Simulation summary

r2SCAN predicts that a regular Ge-Ge bond with added H and OH near the interface of GeO2 on Ge(001) (1.1 Å into the Ge from interface 1) (remark: one site in one model; a lower structure may be missing; not checked against measurements) has an E$_{pass}$ with H$_2$ and O$_2$ molecules, E$_F$ at midgap of Ge, negative means exothermic of -2.29 eV and a passivation reaction energy (negative if exothermic) from H2O (Fermi level at mid-gap of Ge) of 0.19 eV.
HISS gives a regular Si-Si bond with added H and OH near the interface of SiO2 on Si(001) (0.2 Å into the amorphous SiO2 from interface 2) (remark: one site in one model; a lower structure may be missing; its depth differs with its charge; not checked against measurements) an E$_{pass}$ with H$_2$ and O$_2$ molecules, E$_F$ at midgap of Si, negative means exothermic of -2.91 eV and a passivation reaction energy (negative if exothermic) from H2O (Fermi level at mid-gap of Si) of -0.16 eV.